Simulation summary

| Formula | Case | Method | Al–C bond length in the adsorbate [Å] | Largest C-C bond length inside the adsorbate [Å] |
|---|---|---|---|---|
| Al(CH3CH(CH2)CH3)3 adsorbed on Al/Sc-terminated Al3Sc(111) precovered with 6.9 Br per nm² | 2.03 nm² cell | rev-vdW-DF2 | 1.99 | 1.54 |